Calculations on a Ga atom (bonded to 4 O; 3.63 Å from the defect) at an O vacancy holding one H (charge +1; as H on metal; the missing O was bonded to 1 In, 1 Ga and 2 Zn; nearest metals Zn at 1.9 Å, Zn at 1.9 Å, In at 2.2 Å, Ga at 2.5 Å and Ga at 3.6 Å) in amorphous In-Ga-Zn oxide (In:Ga:Zn = 1:4:1) with r2SCAN (remark: not checked against measurements; a learned potential made the glass; without the cell's charged background, about 0.2 eV higher per unit of positive charge; with the core hole its sign may differ) yield an initial-state Ga 1s core-level binding energy shift relative to the Ga average in the defect-free film of 0.35 eV and an initial-state contribution to the Ga 1s binding energy shift, referenced to the same atom with no defect present of 0.40 eV.

Calculations on the aqueous oxidation of the Si-H bond of Si(SiH3)(OH)2-H (a cluster model of silicon) by H2O2 with HF (nonconcerted oxidation, 3 additional explicit H₂O, 1 M preformed etchant complex) with PBE0-D3(BJ)/SMD//B3LYP-D4 (remark: this method missed its lab check) yield a ΔG of the reactant complex vs. separated reactants (25 °C) of 7.1 kJ mol⁻¹, a first transition-state Gibbs energy referenced to infinitely separated reactants (silicon–oxygen bond formation and 2 hydrogen transfers, 25 °C) of 60.5 kJ mol⁻¹, a ΔG(separated reactants → intermediate adduct) at 25 °C of 58.4 kJ mol⁻¹, a free-energy barrier height of TS2 vs. free reactants (H–O made, Si–H and O–O broken, 2 H transferred), 25 °C of 88.1 kJ mol⁻¹ and a Gibbs free energy of the product complex relative to the separated reactants at 25 °C of -457.6 kJ mol⁻¹.

Calculations on an O atom (bonded to 3 Ga; 3.04 Å from the defect) at an O vacancy holding one H (charge -1; as H on metal; the missing O was bonded to 3 Ga and 1 Zn; nearest metals Ga at 1.6 Å, Ga at 1.7 Å, Ga at 2.3 Å, Zn at 2.6 Å and Ga at 3.4 Å) in amorphous oxide of Ga and Zn in the atomic ratio 5:1 with r2SCAN (remark: not checked against measurements; a learned potential made the glass; metals trap two of the electrons; without the cell's charged background, about 0.2 eV higher per unit of positive charge; with the core hole its sign may differ) yield an initial-state O 1s core-level binding energy shift relative to the O average in the defect-free film of -0.13 eV and an initial-state contribution to the O 1s binding energy shift, referenced to the same atom with no defect present of -0.32 eV.

Calculations on Al(CH3)ClF adsorbed on Al-terminated D023-ZrAl3(110) with RPBE//rev-vdW-DF2 (remark: the same calculation in rev-vdW-DF2 missed its lab check on binding energies) yield a harmonic Gibbs free energy of adsorption at 10 Pa and 200 °C of 0.07 eV, a harmonic Gibbs free energy of adsorption at 10 Pa and 300 °C of 0.34 eV and a harmonic Gibbs free energy of adsorption at 10 Pa and 400 °C of 0.60 eV.

Calculations on the protolytic ligand substitution of RhCl(PF3)2(g) with HN(CH3)2(g) that produces Rh(N(CH3)2)(PF3)2(g) and releases HCl(g) with collision-limit rate theory on PBE0-D3(BJ)//ωB97X-D3(BJ) (remark: the same calculation in ωB97M-V missed its lab check on rates; no saddle was found, and the real rate may be far lower; the pair may be trapped as a complex) yield a log10 of an upper bound on the high-pressure-limit rate coefficient in cm³ molecule⁻¹ s⁻¹ at 100 °C of -19.7, a log10 of an upper bound on the high-pressure-limit rate coefficient in cm³ molecule⁻¹ s⁻¹ at 200 °C of -17.8, a log10 of an upper bound on the high-pressure-limit rate coefficient in cm³ molecule⁻¹ s⁻¹ at 300 °C of -16.6 and a log10 of an upper bound on the high-pressure-limit rate coefficient in cm³ molecule⁻¹ s⁻¹ at 400 °C of -15.7.

Calculations on H in an interstitial position complexed with a W-for-Hf substitution in monoclinic HfO2 (charge -1, spin 1, about C1 symmetry, nucleus: H with 1 W at 1.64 Å, part of the defect, 1.64 Å from the atom with the most spin) with PBEsol on HSE06 geometries yield a ¹H isotropic hyperfine coupling constant of -31.9 MHz, a T(¹H) (A∥ = A_iso + 2T) of 9.59 MHz and a Voronoi atomic spin population ρ of 0.080 electrons.

Calculations on an additional tungsten atom in the amorphous Ru46W28N26 matrix (largest interstitial voids as initial sites, relaxed, arithmetic mean over sites) with r2SCAN (remark: this method missed its lab check; a learned potential made the glass; single hops understate the barrier to diffusion) yield a lowest hopping barrier (single jump) of 1.65 eV and a saddle-point solution energy of the lowest-barrier hop vs. bulk W of 1.99 eV.

Calculations on a Na-for-B substitution in c-BAs (charge state -2, off-site Na (interstitial–vacancy-like), free-carrier scattering neglected, defect concentration 1×10²⁰ cm⁻³) with r2SCAN + T-matrix and Boltzmann transport (remark: this method missed its lab check on dopants that give free carriers) yield a mean phonon-defect scattering rate τ⁻¹ at 1.5 THz from the force-constant perturbation V_K alone of 1.5 ns⁻¹, a mean phonon-defect scattering rate τ⁻¹ at 2 THz from the force-constant perturbation V_K alone of 7.2 ns⁻¹, a mean phonon-defect scattering rate τ⁻¹ at 3 THz from the force-constant perturbation V_K alone of 120 ns⁻¹, a mean phonon-defect scattering rate τ⁻¹ at 4 THz from the force-constant perturbation V_K alone of 150 ns⁻¹, a mean phonon-defect scattering rate τ⁻¹ at 6 THz from the force-constant perturbation V_K alone of 100 ns⁻¹ and a mean phonon-defect scattering rate τ⁻¹ at 8 THz from the force-constant perturbation V_K alone of 94 ns⁻¹.

Calculations on the reaction Al-O + H2 → Al-H + H-O of one molecule with one Al-O bond in glassy Al3O3N (one representative 1.79 Å bond, attacked Al coordinated by 2 O and 2 N, leaving O by 3 Al at 119° and 139° to that bond) with r2SCAN+rVV10 (remark: not checked against measurements; a learned potential made the glass; the search is unsure in glasses with a metal) yield an encounter complex energy relative to the infinitely separated molecule and glass of 1.09 eV.

With r2SCAN+rVV10, we obtain for restructured clean m-ZrO2(001) after adsorption of 5.6 HF molecules per nm² (A = 1.07 nm² per surface cell) (remark: a rebuilt layer, which a real surface needn't reach) an avg. Bader partial charge prior to modification, surface O binding 1 added H of -1.26 e, a mean Bader charge of surface O bonded to 1 added H, after modification of -1.31 e, an initial mean bond distance to back-bonded Zr neighbours, intact bonds, for surface O that takes up 1 added H of 1.970 Å and an avg. O-Zr back bond length, modified surface, intact bonds, surface O with 1 added H of 2.181 Å.

Calculations on the reaction N2H4* → 2 NH2* on Ru(0001) precovered with 1.3 dmpd per nm² (1.59 nm² cell, dmpd: 2,4-dimethylpentadienyl) with rev-vdW-DF2 (remark: this method missed its lab check on clean surfaces' barriers; any barrier to entering the layer is left out) yield an apparent activation energy relative to the gas-phase reactant of -1.13 eV.

With r2SCAN+rVV10, we obtain for a single Au adatom at a B step (with a triangular microfacet) of Hf(0001) (remark: this method missed its lab check on barriers; the program warned about an electronic state; the slab's magnetism may be an artefact) a downhill exchange barrier at the step, from the upper edge of 0.660 eV and an additional step-edge barrier for exchange descent, taken as descent saddle energy minus terrace saddle energy of 0.478 eV.

Calculations on the intermediate formed during Ga–O scission of the Ga2O3 model cluster GaF2(H2O)-OGa(OH)2(H2O) by aqueous H3PO4 (3 further explicit waters, etchant at 1 mol/L, a path on which the metal first binds the new group; at this point: with the bond whole and a new group other than water on the metal) with B3LYP-D4/C-PCM yield a distance between the central Ga and the leaving O of 2.000 Å.

With PBEsol, we obtain for (Sr, Ta) co-doped monoclinic Hf0.5Zr0.5O2 (P21/c) with 3.12% Sr and 6.25% Ta on the cation sites (0 GPa, Zr15Hf14Ta2SrO64 quasirandom supercell, single configuration) (remark: not checked against measurements) an energy relative to the polar orthorhombic Pca2_1 phase of -50.9 meV per formula unit.

Calculations on oxygen vacancy in amorphous indium–aluminum–zinc oxide (In:Al:Zn atomic ratio 3:1:2) (site mean, E_F set to the CBM, μ = ½E(O2)) with r2SCAN (remark: a learned potential made the glass; not checked against measurements; some of its traps are shallow in r2SCAN, and may ionise in a larger cell) yield an E^f (q = 0) of 3.83 eV.

With r2SCAN on HSE06 geometries, we obtain for Al on Si's site next to Ti on Hf's site in HfSiO4 (space group I41/amd) (charge 0, spin 1/2, about Cs symmetry, nucleus: O with 1 Si at 1.63 Å, 1 Hf at 2.10 Å and 1 Ti at 2.26 Å, 2.7 Å from the atom with the most spin, mean of 2 alike) an electric quadrupole interaction constant eQV_zz/h of O-17 of 2.60 MHz and a Voronoi atomic spin population ρ of 0.035 electrons.

Calculations on Y on Ti's site in TiSi2 (space group Fddd) (rich limits set by the pure elements or spontaneous vacancies, ignoring other compounds) with r2SCAN (remark: not checked against measurements) yield an Y impurity formation energy in the Ti-rich limit, referenced to bulk Y of 2.32 eV and an Y impurity formation energy in the Si-rich limit, referenced to bulk Y of 0.73 eV.

Calculations on an O atom (bonded to 4 In; 2.38 Å from the defect) at an O vacancy holding one H (charge +1; as H on metal; the missing O was bonded to 3 In; nearest metals In at 1.9 Å, In at 2.1 Å, In at 2.3 Å, In at 3.1 Å and Ga at 3.3 Å) in amorphous In-Ga-Zn oxide (In:Ga:Zn = 2:1:1) with HSE06 on r2SCAN geometries (remark: such values missed their lab check; a learned potential made the glass) yield a ¹⁷O quadrupole coupling constant (C_Q) of -1.53 MHz.

With HSE06, we obtain for V_O near the SiO2/GaN(1-100) interface (0.7 Å into the amorphous SiO2 from interface 1, total charge 0, reaction: the O vacancy + H2 → 2 H on its cations) (remark: one path at one site in one model; an end point may not be fully relaxed; the end differs between HSE06 and r2SCAN; not checked against measurements) an energy change from the isolated neutral site and gaseous H2 to the final state of 1.03 eV.

Calculations on N in an interstitial position complexed with a C substitutional in diamond cubic Si (overall spin moment 0 μB when the defect charge is +1, 1 μB when it is 0) with HISS (remark: such values missed their lab check) yield a vertical emission energy for recombination of a conduction band electron with the defect in charge state +1 of 0.61 eV, a vertical photoionization energy for electron emission from charge state 0 of 1.09 eV, a vertical transition energy for radiative hole capture, initial charge state 0 of 0.34 eV and a vertical photoionization energy for hole emission from charge state +1 of 0.82 eV.

With r2SCAN, we obtain for B migration by the interstitial mechanism in ZrSi2 (space group Cmcm) (at rest B takes a site of Si and pushes that atom out, at the highest saddle for diffusion within the (010) plane, B next to 2 Si and 1 Zr, host Si displaced off the lattice sites) (remark: rough, from a coarse k-mesh) an Ω_rel of 11.6 Å³.

With binary-encounter-Bethe (BEB) theory on G0W0 levels//ωB97X-D3(BJ), we obtain for gaseous W(NtBu) (name: (tert-butylimido)tungsten) (remark: not checked against measurements) a total electron-impact ionization cross section Q_ion(8 eV) of 0.637 Å², a total electron-impact ionization cross section Q_ion(10 eV) of 1.95 Å², a total electron-impact ionization cross section Q_ion(12 eV) of 3.42 Å², a total electron-impact ionization cross section Q_ion(15 eV) of 6.00 Å², a total electron-impact ionization cross section Q_ion(20 eV) of 10.6 Å² and a total electron-impact ionization cross section Q_ion(30 eV) of 16.5 Å².

With B3LYP-D4/C-PCM, we obtain for the intermediate in the aqueous oxidation of the Si-H bond of SiH2(NH2)-H (a cluster model of hydrogen-rich nitride or polysilazane) by peracetic acid (3 further explicit waters, etchant at 1 mol/L, multistep oxidation; at this point: adduct) a distance between the central Si and the leaving H of 1.481 Å, an interatomic distance between Si and O in the new bond of 1.839 Å and an angle between the newly bound group and the leaving group at the reaction center of 95 degrees.

With HSE06 ΔSCF on r2SCAN geometries, we obtain for a Hf-for-Ga substitution complexed with an Al-for-Ga substitution in β-Ga2O3 (space group #12) (charge +1, on the Ga site with 6 O at 1.94 to 2.07 Å, atom: O with 1 Ga at 1.86 Å, 1 Al at 1.92 Å and 1 Hf at 2.02 Å, 1.9 Å from the defect) (remark: such values missed their lab check) an O 1s XPS chemical shift vs. the equivalent site in the defect-free crystal of 0.71 eV and an O 1s binding energy minus its site-averaged value in the defect-free lattice of 0.48 eV.

With r2SCAN, we obtain for an O atom (bonded to 3 In and 1 Zn; 3.39 Å from the defect) at an O vacancy with two H 4.1 and 4.2 Å away (charge 0; as two H on metals; the missing O was bonded to 4 In; the metals nearest to the vacant site are In at 2.3 Å, In at 2.6 Å, In at 2.6 Å, In at 2.8 Å and Zn at 3.0 Å) in amorphous oxide of In and Zn in the atomic ratio 1:2 (remark: such values missed their lab check; a learned potential made the glass) a ¹⁷O quadrupole coupling constant (C_Q) of 2.31 MHz and an asymmetry η_Q of the quadrupole coupling tensor of 0.73.

With LAK on r2SCAN geometries, we obtain for a Ga atom (bonded to 4 O; 3.70 Å from the defect) at interstitial H (charge -1; as H on metal; nearest metals Zn at 1.6 Å, Zn at 1.7 Å, Zn at 2.5 Å, Zn at 3.0 Å and Ga at 3.0 Å) in amorphous Ga-Zn oxide (Ga:Zn = 1:5) (remark: such values missed their lab check; a learned potential made the glass; usually not the lowest form at this charge; includes a lasting rearrangement of the glass) a NQCC C_Q for Ga-71 of -12.6 MHz.

With PBEsol on r2SCAN geometries, we obtain for a Cd-for-Si substitution in hexagonal Ti5Si3 (space group #193) (remark: not checked against measurements) a Cd impurity formation energy, referenced to bulk Cd and bulk Si of 3.01 eV.

Calculations on an O atom (bonded to 3 In and 1 Zn; 3.12 Å from the defect) (the higher in shift of 2 such) at an O vacancy holding one H (charge -1; as H on metal; the missing O was bonded to 2 In and 2 Zn; nearest metals Zn at 1.8 Å, Zn at 1.9 Å, In at 2.1 Å, In at 2.6 Å and Zn at 3.7 Å) in amorphous In-Ga-Zn oxide (In:Ga:Zn = 3:1:1) with r2SCAN (remark: not checked against measurements; a learned potential made the glass; it may ionize in a larger cell; metals trap two of the electrons, and in HSE06 such forms are almost never as stable as charge +1; without the cell's charged background, about 0.2 eV higher per unit of positive charge; with the core hole its sign may differ) yield an initial-state O 1s core-level binding energy shift relative to the O average in the defect-free film of 0.28 eV and an initial-state contribution to the O 1s binding energy shift, referenced to the same atom with no defect present of 0.01 eV.

Calculations on a P-for-Si substitution complexed with a Mg-for-Si substitution in beta-Si3N4 (charge +1, spin 1, about C1 symmetry, nucleus: Si with 4 N at 1.72 to 1.74 Å, 3.54 Å from the atom with the most spin) with r2SCAN on HSE06 geometries (remark: the isotropic part lacks core polarization) yield a ²⁹Si isotropic hyperfine coupling constant of 13.3 MHz and an axial spin-dipolar term b of the ²⁹Si A-tensor (A∥ = a_iso + 2b) of 0.12 MHz.

Calculations on the reaction OH* + HCOOH → O2CH* + H2O (surface group's replacement) on hydroxylated (0001) slab of hexagonal La2O3 bearing 10.0 OH per square nanometer of surface (lateral cell area of 1.20 nm²) with r2SCAN+rVV10 (remark: the product isn't quite the equation's) yield a ZPE correction to the reaction energy, separated reactants → separated products of -0.06 eV.

Calculations on a C atom (in CH2O; bonded to 2 H and O, and to 2 Ta of the surface) of the adsorbed product of the step OMe* → H2C=O* + H* (earlier: OMe is adsorbed alone) on bare Ta(110) surface (at a coverage of 0.81/nm²) with r2SCAN ΔSCF on r2SCAN+rVV10 geometries (remark: not checked against measurements; the product may have lower forms) yield a core-level C 1s binding-energy shift (relative to C bonded to 3 H and O in gaseous MeOH, after adding the adsorbate-free surface's work function) of -2.37 eV, an initial-state part of the C 1s shift (relative to C bonded to 3 H and O in gaseous MeOH, after adding the adsorbate-free surface's work function) of 1.73 eV and a final-state (screening) part of the C 1s shift (relative to C bonded to 3 H and O in gaseous MeOH, after adding the adsorbate-free surface's work function) of -4.10 eV.

Calculations on Bi on Ga's site in Ga3AlP4 (space group P-43m) (an ordered alloy) with HSE06 (remark: spin-orbit coupling matters here, and is left out) yield a (2+/+) charge transition level above the VBM of 0.59 eV, a (2+/+) charge transition level below the CBM of 1.70 eV, a (+/0) charge transition level above the VBM of 1.12 eV and a (+/0) charge transition level below the CBM of 1.17 eV.